PET-OMat-S (machine-learned potential) run on orthorhombic InAl2PAs2 in Immm, orthorhombic finished: min. optical phonon freq. at Γ (imag. as negative) = 76.15 1/cm
OFR2 run on tetragonal Ag2CuVTe4 in P-42m, tetragonal finished: formation energy per atom = -0.20 eV per atom